Calculated properties

(-111)-oriented monoclinic HfO2 with a hydroxylated surface holding 2.3 terminal OH, 2.3 bridged OH and 2.3 H2O per square nanometre, surface Hf atom (bonded to 6 O, and to N of the adsorbate; 1.9 Å below the adsorbate-free surface's top heavy atom) beside the adsorbed product of the step O-H* + Zr(NMe2)4 → O-Zr(NMe2)3* + HNMe2, adsorption density 0.76 nm⁻² by HSE06 ΔSCF on r2SCAN+rVV10 geometries (remark: its lab check passed, but had no case like this; its calibration, in a metal, may not carry over; the product may have lower forms; less sure for a transition metal in a compound) => E_B(Hf 4f7/2) (adsorbate-free surface E_vac = 0, calibrated to one experimental line) 21.14 eV